Calculated properties

Compound & Space group & Theory & avg. NN distance at the Pt site (10 neighbors) [angstrom] \\
\hline
monoclinic Ge2 Pd1 Pt3 Si2 & Pm, no. 6 & DFT-PBEsol & 2.694 \\
monoclinic Al5 Cu4 Pt1 & C2/m, no. 12 & DFT-PBE & 2.612 \\